Simulation summary

formula & symmetry & system & theory & remark & electron-phonon resistivity at 300 K [uOhm cm] & observed \\
\hline
TiPd₄ & No. 87 & - & r2SCAN meta-GGA & - & 76.3 & - \\
VNiSi & C2/m & - & DFT (PBEsol) & - & 45.4 & - \\
Zr₃As & No. 223 & - & DFT (PBEsol) & doubtful & 102.4 & - \\
Pt₂MgGa & No. 123 & - & DFT (PBEsol) & - & 5.7 & - \\
Ru₅Ni & No. 187 & - & DFT (PBEsol) & - & 10.5 & - \\
Hf₂Ag & No. 139 & using the Ti₂Ag cell parameters & r2SCAN meta-GGA & - & 17.1 & - \\
Sc₃Zr & No. 221 & - & r2SCAN meta-GGA & doubtful & 146.6 & - \\
W5Mo3 & Im-3m & on the lattice of Ta5Mo3 & r2SCAN meta-GGA & - & 8.2 & - \\
W3Mo & Pmm2 & - & DFT (PBEsol) & - & 15.0 & - \\
ScCuIn & F-43m & - & DFT (PBEsol) & - & 47.7 & - \\
CaLuS₂ & No. 194 & - & r2SCAN meta-GGA & - & 26.6 & - \\
Ag₃In & No. 194 & - & r2SCAN meta-GGA & - & 6.3 & - \\
AlB2-type TiB₂ & - & - & r2SCAN meta-GGA & doubtful: two programs disagree under PBEsol & 6.7 & resistivity 6.7 μΩ cm (single crystal, 298 K, 16.5 and 90 deg to growth axis) \\
CoNiZn₂ & No. 123 & - & r2SCAN meta-GGA & - & 5.2 & - \\
Y₂Pt₂Cu & No. 71 & - & DFT (PBEsol) & - & 26.0 & - \\
Nb₄B₂SnS & No. 187 & - & r2SCAN meta-GGA & - & 23.4 & - \\